Computed values

With HSE06, we obtain for Sn₂Nb₂O₇(001) in C2/m, #12 (top layer a half-occupied layer of Sn, then O, from the bulk band edges) an ionization energy of 5.1 eV.